{"formula": "1T-tin diselenide", "sg": "P-3m1, No. 164", "case": "shear strain of +1.12% between the [11-20] and [0001] directions", "xc": "HSE06+D3", "lowest optical phonon at the zone centre (negative if imaginary) [cm⁻¹]": 117.9}
{"formula": "BaSrLa2Zn4Si4", "sg": "C2/m, No. 12", "xc": "SOGGA", "formation energy [eV/atom]": -0.5}
{"formula": "YSi2TaO8", "sg": "I-4m2, No. 119", "xc": "MACE-MPA-0 (machine-learned potential)", "formation energy [eV/atom]": -3.1}
{"formula": "Rb2CaCl2I2", "sg": "I4/mmm", "xc": "DD-RSH-CAM", "computed smallest direct gap [eV]": 6.822}
{"formula": "Sr2PtCo3", "sg": "R-3m", "xc": "r2SCAN", "net magnetic moment [μB/atom]": 0.7}
{"formula": "CsMgH2F", "sg": "P4/mmm, No. 123", "xc": "r2SCAN+D3(BJ)-ATM", "formation energy [eV/atom]": -1.3}
{"formula": "Li4CaN2", "sg": "I4_1/amd, No. 141", "xc": "PBEsol", "hole mass (harmonic mean over directions) [m_e]": 3.291, "shear modulus (Hill average) [GPa]": 35.93, "Young's modulus (Hill average) [GPa]": 90.34, "elastic constant C11 [GPa]": 147.2, "elastic constant C12 [GPa]": 14.10}
{"formula": "Y2ScInN4", "sg": "P4/mmm", "case": "+1.5% biaxial strain in the (001) plane", "xc": "LDA", "energy relative to the unstrained cell [meV/atom]": 6.911, "mean in-plane stress, positive in tension [GPa]": 5.372}
{"formula": "Ga3AlSb3As", "sg": "Pm, No. 6", "xc": "MACE-MPA-0 (machine-learned potential)", "longitudinal speed of sound in a polycrystal [km/s]": 4.164, "transverse speed of sound in a polycrystal [km/s]": 2.302, "elastic Debye temperature [K]": 250.6}
{"formula": "RbLiSnCl6", "sg": "P312", "case": "at 3 GPa", "xc": "HISS", "computed smallest direct gap [eV]": 5.155}
{"formula": "palladium", "sg": "R-3m, No. 166", "xc": "SG4", "computed band gap [eV]": 0.0, "experimental value": "Pd (phase not stated): band gap = 0 eV (a metal, no gap)"}
{"formula": "BaIr", "sg": "P6_3/mmc, No. 194", "xc": "r2SCAN", "density of states within about 0.2 eV of the Fermi level [states/eV per atom]": 0.426, "mean Fermi velocity [10⁵ m/s]": 6.934, "Drude plasma energy (mean over directions) [eV]": 5.010, "Drude plasma energy (in the basal plane) [eV]": 1.727, "Drude plasma energy (along c) [eV]": 8.327, "resistivity times mean free path, ρλ (mean over directions) [10⁻¹⁶ Ω m²]": 18.96}
{"formula": "MgMn2O3", "sg": "Immm, No. 71", "case": "using the MgCu2O3 cell parameters", "xc": "HSE06", "remark": "doubtful", "computed band gap [eV]": 1.6}
{"formula": "K2ScSbTeS3", "sg": "Pm", "xc": "SevenNet-0+D3(BJ) (machine-learned potential)", "highest zone-centre vibration of the computed cell [cm⁻¹]": 254.1, "energy of mixing from K2ScSbTe4 and K2ScSbS4 in the P2/m structure [meV/atom]": 27.13}
{"formula": "BaSc3Al8", "sg": "P3m1", "xc": "r2SCAN", "volume [Å³/atom]": 20}
{"formula": "Na2IrNi", "sg": "R3m, No. 160", "xc": "optB88-vdW", "density of states within about 0.2 eV of the Fermi level [states/eV per atom]": 0.931, "mean Fermi velocity [10⁵ m/s]": 1.807, "spin polarisation near the Fermi level [%]": -60.82, "largest spin moment on one atom [μB]": 0.522}
{"formula": "Ti3Mo2Si2C7", "sg": "R3m, No. 160", "case": "-2.25% equibiaxial strain in (0001), other strain components zero", "xc": "SevenNet-0 (machine-learned potential)", "remark": "without LO-TO splitting", "highest zone-center phonon frequency [cm-1]": 839}
{"formula": "Pb4MgSe4Te", "sg": "Imm2", "case": "on the lattice of Hg4MgSe4Te", "xc": "PBEsol", "density of states within about 0.2 eV of the Fermi level [states/eV per atom]": 0.134}
{"formula": "Ta3WCo2", "sg": "Fmm2, No. 42", "case": "biaxially strained by -1.5% in the (001) plane", "xc": "EAM (force field)", "remark": "without LO-TO splitting", "highest zone-center phonon frequency [cm-1]": 333}
{"formula": "La3YS6", "sg": "P3m1, No. 156", "case": "biaxially strained by -0.5% in the (11-20) plane", "xc": "r2SCAN", "strain normal to the (11-20) plane [%]": 0.601}
{"formula": "RbLi2ScSb2", "sg": "P-3m1, No. 164", "xc": "AM05", "volume [Å³/atom]": 27}
{"formula": "NiAlP", "sg": "F-43m, No. 216", "xc": "PBEsol", "phonon-limited resistivity at 300 K [μΩ cm]": 23}
{"formula": "Ta2W3Nb2", "sg": "R-3m, No. 166", "xc": "r2SCAN", "phonon-limited resistivity at 300 K [μΩ cm]": 9}
{"formula": "PdZn3", "sg": "I4/mmm, No. 139", "xc": "r2SCAN", "phonon-limited resistivity at 300 K [μΩ cm]": 9}